r2SCAN run on Ce2EuS2F4 [I4/mmm, tetragonal] finished: interband ε_2 at 3 eV = 1.5, interband ε_2 at 5 eV = 2.7